First-principles data

LiEu4(CN2)3I3 [P63/mmc], (11-22) face, terminated by half a layer of Eu, with half a layer of I, half a layer of N, half a layer of LiC, half a layer of N, half a layer of I, half a layer of Eu and N beneath by r²SCAN => tensile surface stress averaged over directions -0.1 N/m
AgMg2AlSe4 [I-42m], (001) face, terminated by half a layer of Mg, with 2 Se beneath, from the bulk band edges by r2SCAN+rVV10 => electron affinity 4.74 eV
Ca3Zn3Te2O12 [Ia-3d], neutral O vacancy, O-rich by r²SCAN => defect formation energy 3.59 eV
Cu2MgGeTe4 [I-42m], H interstitial by r2SCAN+rVV10 with HSE06 band edges => transition level above valence band (+1/-1) 0.51 eV, transition level below conduction band (+1/-1) 0.37 eV
Aurivillius-phase strontium bismuth tantalate [Cmc21], N atom occupying an O lattice site, Wyckoff 8b, (x, y, z) = (0.16, 0.32, 0.48) by DD-RSH-CAM (remark: further charges may be stable) => transition level above valence band (+3/-1) 2.50 eV, transition level below conduction band (+3/-1) 2.05 eV
tetragonal Mn3Ge, (001) face, MnGe-terminated, with 2 Mn beneath and, on the other side, terminated by 2 Mn, with MnGe beneath by r²SCAN => mean surface energy 1.64 J/m², mean tensile surface stress averaged over directions -0.2 N/m
Zr2ON2 [P1], Co atom occupying a Zr lattice site, 1a (0.53, 0.27, 0.33), allowed μi giving the lowest defect ΔHf by r2SCAN with HSE06 band edges => formation energy with Fermi level in mid gap 4.34 eV
C2H6KN4O4P [Fdd2], (110) surface, ending in H over O, N, C (out of CH2), 2 H (out of CH2), H, ON, OH2, 2 N and O, from the bulk band edges by r2SCAN+rVV10 => ionization energy 6.89 eV